| compound | space group | system | method | near-Fermi-level density of states (DOS, window half-width ≈ 0.4 eV) [states/eV per atom] |
|---|---|---|---|---|
| HfPdNiAl | P$\bar{6}$m2 | neutral Ni-on-Hf antisite defect (14-fold site), 32 atoms per supercell | v2-sregTM | 0.581 |